Calculated properties

substrate-free ZrO2 film 6 cation layers thick, cut parallel to the (100) plane of the antipolar Pbca crystal, planes indexed in a 10.1 × 5.3 × 5.1 Å lattice, strained by +1.5% along both in-plane axes, bare surfaces by r2SCAN+rVV10 (remark: not checked against measurements) => mean bond length of O bound to 2 cations (at the surface) 1.98 Å, mean Bader charge of O bound to 2 cations (at the surface) -1.22 e, mean bond length of O bound to 4 cations (at the surface) 2.25 Å, mean Bader charge of O bound to 4 cations (at the surface) -1.38 e
free-standing rutile (P42/mnm) TiO2(110) slab with 2 cation layers, without adsorbed species by r2SCAN+rVV10 (remark: not checked against measurements) => mean bond length of O bound to 2 cations (at the surface) 1.81 Å, mean Bader charge of O bound to 2 cations (at the surface) -1.02 e, mean bond length of O bound to 3 cations (at the surface) 1.98 Å, mean Bader charge of O bound to 3 cations (at the surface) -1.21 e